Q: What does DFT (PBEsol) give for the niobium iron cobalt silicide NbFeCoSi (F-43m) (+1.5% [110] uniaxial strain)?
A: The volume per atom is 12.3 A^3/atom.